First-principles data

According to r2SCAN meta-GGA, Mn2Fe3Ni5 [P2/m] has a spin polarization ratio near the Fermi energy of -36.41 % and a maximum local spin moment of 3.426 μB.

At the HSEsol level, Sm substituting for Ce in CeMnNi4 [F-43m] (1 in 4) (remark: doubtful: the run may have ended in a false, metastable or unconverged electronic or spin state) shows a spin polarization ratio near the Fermi energy of -12.30 % and a net μ_spin per cell of 28.15 μB.

At the r2SCAN meta-GGA level, the point defect V_{Fe} (q = 0) (site 2 of 4) in AlFe8Ti3 [#160] (simulation box of 36 atoms) (remark: doubtful) shows a spin polarization ratio near the Fermi energy of -5.11 %, a net μ_spin per cell of 36.35 μB and a maximum local spin moment of 2.265 μB.

According to DFT (PBEsol), the point defect Ru_{Ir} in IrCaO4 [#14] (1 in every 4 substituted) (remark: doubtful: the cells may be in different spin or electronic states, so their differences needn't come from the stated change) has a spin polarization ratio near the Fermi energy of 4.43 %, a net μ_spin per cell of 1.886 μB and a maximum local spin moment of 0.321 μB.

According to r2SCAN meta-GGA, a (100)-oriented film of Bi2AuSr (thickness ≈ 7 Å, indices referred to the ordered cell, Eu substituted for the outermost Sr) has a spin polarization ratio near the Fermi energy of 9.41 % and a maximum local spin moment of 6.517 μB.

According to HSE06 hybrid DFT, a neutral Ti vacancy in Ti2FeRh5B2 [P4/mbm] (40-atom cell) (remark: doubtful) has a spin polarization ratio near the Fermi energy of 3.84 % and a net μ_spin per cell of 21.21 μB.

According to HISS, a (11-20) slab of AlCu6Co [#166] (10.1-Å-thick slab) (remark: doubtful) has a spin polarization ratio near the Fermi energy of -8.39 %.

According to DFT-LDA, a (100) slab of ZrMn2Ge2 [#139] (5.6-Å-thick slab) has a spin polarization ratio near the Fermi energy of -8.01 % and a maximum local spin moment of 3.979 μB.

At the r2SCAN meta-GGA level, a (010)-oriented film of CoIr (approximately 8 Å in thickness, {0001}-oriented in the parent hexagonal frame, ruthenium in place of the outermost cobalt) shows a spin polarization ratio near the Fermi energy of -2.23 %.

At the DFT (PBEsol) level, a (100) slab of CuPd6Fe2 [#69] (5.8-Å-thick slab) (remark: doubtful) shows a spin polarization ratio near the Fermi energy of -48.54 %.

According to HSE12, a (100) slab of NiCo3Mn4 [#139] (4.0-Å-thick slab) (remark: doubtful) has a spin polarization ratio near the Fermi energy of 32.90 %.

According to TM, the point defect Au_{Ni} (site 2 of 2) in Al4Ni3Co [#47] (1 in every 12 substituted) has a spin polarization ratio near the Fermi energy of -1.55 % and a maximum local spin moment of 0.471 μB.

According to HSE12, a neutral Sb interstitial in EuCuSb [P63/mmc] (24-atom cell) has a spin polarization ratio near the Fermi energy of 19.44 %, a net μ_spin per cell of 55.56 μB and a maximum local spin moment of 6.961 μB.

According to r2SCAN meta-GGA, FeOsBaO6 [#149] (remark: doubtful) has a spin polarization ratio near the Fermi energy of -68.99 %.

At the DFT (PBEsol) level, a (001) slab of RuU2C2 [#139] (12.3-Å-thick slab) (remark: doubtful) shows a spin polarization ratio near the Fermi energy of 51.46 %.

At the WC level, a (100) slab of CrCuBaAs2 [#119] (6.1-Å-thick slab) (remark: doubtful: the cells may differ in a second way, such as a distortion that only some of them made, so their differences needn't come from the stated change) shows a spin polarization ratio near the Fermi energy of 78.54 %.

At the DFT (PBEsol) level, the point defect Co_{Rh} in SnNiRh2 [#225] (1 in every 16 substituted) (remark: doubtful: the average over energy may be far from the value at the Fermi level itself, and can even change the other way) shows a spin polarization ratio near the Fermi energy of -45.14 %.

At the DFT (PBEsol) level, the point defect V_{Ir} (q = 0) (site 2 of 3) in CoIr2Mo [#38] (simulation box of 32 atoms) (remark: doubtful: the cells may be in different spin or electronic states, so their differences needn't come from the stated change) shows a spin polarization ratio near the Fermi energy of 1.41 %, a net μ_spin per cell of 1.419 μB and a maximum local spin moment of 0.630 μB.

At the optB86b-vdW level, the point defect Sn_{Al} (site 2 of 2) in Al3Fe4V [#123] (1 in every 12 substituted) (remark: doubtful: the average over energy may be far from the value at the Fermi level itself, and can even change the other way) shows a spin polarization ratio near the Fermi energy of -37.53 %.

According to r2SCAN-L, the point defect In_{Co} (q = 0) in CoInF6 [#148] (simulation box of 32 atoms) has a spin polarization ratio near the Fermi energy of -92.25 %, a net μ_spin per cell of 12 μB and a maximum local spin moment of 3.142 μB.

According to r2SCAN meta-GGA, the point defect Co_{Pd} (next to 8 Pd and 4 Ti) in Pd6TiSc [#123] (1 in every 24 substituted) has a spin polarization ratio near the Fermi energy of -17.95 % and a maximum local spin moment of 2.041 μB.

At the HSE03 level, a (010) slab of Cu3Ni2Pt [#8] (3.9-Å-thick slab) (remark: doubtful) shows a spin polarization ratio near the Fermi energy of -3.00 %.

At the DFT (PBEsol) level, a (100)-oriented film of Nb8Ta (thickness ~10 Å, Cr replacing the outermost Nb atoms) shows a spin polarization ratio near the Fermi energy of 0.34 % and a maximum local spin moment of 2.501 μB.

At the HSE06 hybrid DFT level, the point defect Al_{Fe} in a sheet of Ga2Fe2S5 (1 in every 8 substituted) (remark: not the ground state) shows a spin polarization ratio near the Fermi energy of -74.01 %, a net μ_spin per cell of 27 μB and a maximum local spin moment of 3.626 μB.